Simulation summary

We ran r2SCAN with HSE06 band edges on interstitial zirconium in monoclinic zirconium(IV) oxide (remark: further charges may be stable) and found that its emission width at 300 K (hole capture at charge +3) is 0.60 eV.